DFT results

interstitial H near the interface of GeO2 on Ge(111), 6.2 Å into the Ge from interface 1, bonded to 2 Ge at charge +1, bonded to 1 Ge at charge -1
functional: HSE06
remark: one site in one model; this method missed its lab check
isotropic Ge-73 hyperfine coupling constant of the atom with the largest spin density, charge state 0: -90.1 MHz

a Ge vacancy near the interface of HfO2 on Ge(001), 4.7 Å into the Ge from interface 1, the upper (001) face of Ge against HfO2, at a site bonded to 4 Ge
functional: HSE06
remark: one site in one model; this method missed its lab check
isotropic Ge-73 hyperfine coupling constant of the atom with the largest spin density, charge state +1: -155.7 MHz